| Formula | Space group | Method | Mean distance from Y to its 10 nearest neighbours [Å] | Mean distance from Sc to its 10 nearest neighbours [Å] |
|---|---|---|---|---|
| ScY₃Si₆Ge₆ | No. 8 | DFT-r2SCAN | 3.001 | 2.903 |